Calculated properties

| Compound | Symmetry | Method | Remark | net magnetic moment μ [μ_B/atom] |
|---|---|---|---|---|
| ordered BeGa1.25Al0.75O4 | P-1 | DFT-r2SCAN | - | 0.00 |
| Cs3Sc8Th3S16 | R-3m | DFT-PBEsol | - | 0.00 |
| Ga7Se10 | I-4 | r2SCAN+rVV10 | - | 0.00 |
| MgGe2W3O12 | R-3c | DFT-r2SCAN | - | 0.00 |
| La23RuO48 | Pm | DFT-r2SCAN | the magnetic order is undecided | 0.07 |
| Sn4Ir3O14 | Cmmm | DFT-r2SCAN | the magnetic order is undecided | 0.00 |
| Re5WSc3 | R-3m | DFT-PBEsol | - | 0.00 |
| Ru4YBaAs4 | P4/mmm | DFT-r2SCAN | - | 0.00 |